Simulation summary

We ran DFT-PBEsol on the (010) surface of Mo3Ag [Cmmm] (8.7 Å film) and found that its work function Φ is 4.63 eV. We ran HSE03 on the (100) surface of FeRh2Sn [I4/mmm] (6.1 Å film) and found that its work function Φ is 4.34 eV. We ran r2SCAN+D4 on an Au1 Ba1 O2(11$\bar{2}$0) slab [R$\bar{3}$m] (slab thickness = 8.4 Å) and found that its work function Φ is 4.55 eV. We ran DFT-r2SCAN on a nanosheet of Ge1 Sc1 Se3 [Cmc2$_{1}$] (2 monolayers) and found that its work function Φ is 5.67 eV. We ran DFT-PBEsol on a Ca1 La2 Pd1(100) slab [Pnma] (slab thickness = 11.1 Å) and found that its work function Φ is 2.80 eV. We ran DFT-PBEsol on a Cr1 V3(110) slab [P4/mmm] (slab thickness = 6.2 Å) and found that its work function Φ is 4.91 eV. We ran DFT-PBEsol on a B2 C1 Y1(100) slab [Pbam] (slab thickness = 13.4 Å) and found that its work function Φ is 3.10 eV. We ran r2SCAN+SOC on a Ca3 La1 Mg4(110) slab [P4/mmm] (slab thickness = 8.3 Å) and found that its work function Φ is 3.18 eV. When an In3 Ni1 Pd1(10$\bar{1}$0) slab [P$\bar{3}$m1] (slab thickness = 3.8 Å) is calculated with DFT-HSE06, the work function Φ is 4.14 eV. When a Cu1 Ga1 La1 Pd1(11$\bar{2}$0) slab [R3m] (slab thickness = 8.7 Å) is calculated with HSE12s, the work function Φ is 3.70 eV. When the (11-20) surface of Rh3Co4 [R3m] (6.5 Å film) is calculated with vdW-DF-C09, the work function Φ is 4.29 eV. We ran DFT-PBEsol on a C3 W4(11$\bar{2}$0) slab [R$\bar{3}$m] (slab thickness = 4.5 Å) and found that its work function Φ is 4.63 eV. When the (11-20) surface of TiCrC [R3m] (7.4 Å film) is calculated with DFT (LDA), the work function Φ is 3.38 eV. When the (101) surface of Pt4GaSn [P4/mmm] (6.8 Å film) is calculated with DFT-HSE06, the work function Φ is 4.60 eV. We ran DFT-r2SCAN on an Al2 C2 V3 W1(11$\bar{2}$0) slab [P3m1] (slab thickness = 7.3 Å) and found that its work function Φ is 3.94 eV. When a (0001) surface slab of Ga2 Mg1 (ca. 10 Å thick, outermost gallium exchanged for aluminum) is calculated with DFT-HSE06, the work function Φ is 4.40 eV. When an Au4 Ba3 Cu2(001) slab [C2/m] (slab thickness = 8.7 Å) is calculated with r2SCAN+SOC, the work function Φ is 2.86 eV. When an Au1 Ca4 N2 Sn1(110) slab [Amm2] (slab thickness = 4.3 Å) is calculated with DFT (LDA), the work function Φ is 2.66 eV. When a Mo1 Si2(001) slab [Pnma] (slab thickness = 4.2 Å) is calculated with DFT-r2SCAN, the work function Φ is 3.80 eV. In experiments on Mo1 Si2 (I4/mmm), the work function is 4.5 eV (approximate mid-value of reported values). We ran DFT-PBEsol on the (110) surface of Pt2Pd4In [C2/m] (10.7 Å film) and found that its work function Φ is 4.94 eV. We ran DFT-PBEsol on a C1 Co1 Fe1 Ge2 La2(010) slab [Cm] (slab thickness = 6.0 Å) and found that its work function Φ is 3.53 eV. We ran DFT-PBEsol on a Cd3 Zr1(111) slab [Pm$\bar{3}$m] (slab thickness = 15.0 Å) and found that its work function Φ is 3.90 eV. We ran DFT-HSE06 on a (110) surface slab of Ni1 V1 (~9 Å slab cut parallel to {100} of the cubic parent structure, with Pt occupying the outermost Ni sites) and found that its work function Φ is 4.85 eV. When a Ba1 Ga2 Pt2(100) slab [P4/nmm] (slab thickness = 6.7 Å) is calculated with HISS, the work function Φ is 3.49 eV.